First-principles data

When orthorhombic Cr1 Li1 O4 Ti1 in No. 74 is calculated with r2SCAN+U, the ΔE_f is -2.80 eV/atom. When cubic Co1 Cr2 Se4 in No. 227 is calculated with r²SCAN, the density is 5.57 g/cm³, the energy relative to competing phases is -31 meV per atom and the E_coh per atom is 3.83 eV/atom. When Fe2Br5F in C2/c is calculated with r2SCAN+U+rVV10, the ΔE_f is -0.95 eV/atom. We ran PBEsol+DMFT at 600 K, paramagnetic on tetragonal Co1 O4 Sb1 in No. 109 (double counting: following, kelvin: 600) and found that its computed energy gap of the paramagnetic state from dynamical mean-field theory is 2.0 eV, its largest dynamically screened local magnetic moment along a single axis in the paramagnetic phase (DMFT) is 3.7 μ_B and its highest DMFT-calculated instantaneous local moment along the quantization axis is 3.75 μ_B. When cubic Al2 Ca1 La1 in No. 225 is calculated with r²SCAN, the magnetic moment is 0.00 Bohr magnetons per atom. We ran r2SCAN+U on cubic Ac2 Mn1 Ni1 O6 in No. 225 and found that its magnetic moment is 0.50 Bohr magnetons per atom. We ran r2SCAN+D3 on BiSeI in Pnma and found that its computed energy gap is 1.85 eV. In experiments on it, the band gap is 1.32 eV (SbSI type). When rhombohedral Bi1 Ca2 I1 in No. 166 is calculated with r²SCAN, the volume is 36.0 Å3/atom.